DFT results

- Sc2RuBiO6 (space group R3): PBE magnetic moment per atom 0.10 Bohr magnetons per atom
- Li2NbOsO6 (space group R3), (0001) in-plane biaxial strain of -0.8%: PBE magnetic moment per atom 0.23 Bohr magnetons per atom
- MnGeS2 (space group C2/m), fixed MnSnS2 cell: LDA magnetic moment per atom 0.00 Bohr magnetons per atom
- MnFePtNi (space group Pmmm), +1.6% biaxial strain in the (010) plane: PBEsol magnetic moment per atom 1.78 Bohr magnetons per atom
- FePt2Ni9 (space group P4/mmm), ε_[001] = -1%, uniaxial: LDA magnetic moment per atom 0.73 Bohr magnetons per atom
- Ba2Mn3Ge (space group Pmc21): PBE magnetic moment per atom 0.00 Bohr magnetons per atom
- Li3MoF6 (space group Fm-3m), pressurized to 15 GPa: PBEsol magnetic moment per atom 0.30 Bohr magnetons per atom
- MoReSe3Te (space group P3m1), pressurized to 6 GPa: LDA magnetic moment per atom 0.00 Bohr magnetons per atom